| Crystal | Symmetry | Case | Functional | Ionization potential (IP) [eV] |
|---|---|---|---|---|
| orthorhombic PdS₂ | Pbca | two-dimensional structure, 4L | optB88-vdW | 5.1 |
| BaSrF4 | Pmn21 | (100) surface, 6.0 Å film | HSE06@PBE | 9.0 |